First-principles data

Formula; Symmetry; Theory; Remark; Weiss temperature θ_W [K]
cubic Co6MgLa12; Im-3, No. 204; DFT (r2SCAN); -; 178
monoclinic VNbSb4; Cm, No. 8; DFT (r2SCAN); With all its spins parallel, the crystal lies 1.0 meV per spin above this order in r2SCAN, which is far less than in the model. So its spins don't follow the model, and none of these values can be relied on; -129